Computed values

B3LYP-D4/C-PCM with 12 explicit outer waters predicts that [MoCl$_{6}$]⁻(aq) (octahedral, S = 1/2) has a mean bond length from Mo to Cl of 2.354 Å, a number of hydrogen bonds donated to the outer waters of 0.00 and a number of hydrogen bonds accepted from the outer waters of 3.